Computed values

When a loss peak (mostly the O-H stretch of OH bonded to Al; the lower in wavenumber of 2 such) in the infrared difference spectrum (after less before, reacting groups only, field normal to the surface, 20 cm-1 line width) of the step Al-O-H* + HfCl4 → Al-O-HfCl3* + HCl (earlier: AlMe3 monomer binds at O-H and loses Me as CH4, then H2O replaces the grafted group's Me with OH, releasing CH4 (twice)) on hydroxylated (101) face of α-cristobalite SiO2 with 4.9 OH nm⁻² present as single silanols (1.6 nm² cell) is calculated with r²SCAN+rVV10 (remark: not checked against measurements; the product may have lower forms), the loss of infrared intensity per cell, expressed as that of a single line of equal height is 7.9 km/mol.
We ran r²SCAN+rVV10 on a loss peak (mostly the C-H stretch of CH3 bonded to Mo and Si; the lower in wavenumber of 2 such) in the infrared difference spectrum (after less before, reacting groups only, field normal to the surface, 20 cm-1 line width) of the step F* + SiMe3* → SiMe3F (earlier: SiMe3F dissociates at its bond to F) on clean Mo(110) surface (1.1 nm² cell) (remark: not checked against measurements; the product may have lower forms) and found that its loss of infrared intensity per cell, expressed as that of a single line of equal height is 1.1 km/mol.